Simulation summary

[r2SCAN] Zr2IrPtGeSb in Pmm2: cell volume per atom = 20 Å³/atom